Ba5Bi3(10-11) surface (P63/mcm, hexagonal), Bi-terminated, with a half layer of Ba and Ba beneath, from the bulk band edges; r2SCAN+rVV10; ionization potential 3.16 eV